DFT results

an extra La atom in amorphous Al3O3N, charge +1, mean over cells' lowest sites; r²SCAN (remark: a learned potential made the glass); q_Bader(La): 1.90 e; total spin magnetic moment: 0.0 Bohr magnetons